At the HSE06 level, Rb6HgS4 in P63mc shows a theoretical Eg^dir of 2.55 eV and a theoretical SOC-corrected band gap of 2.52 eV.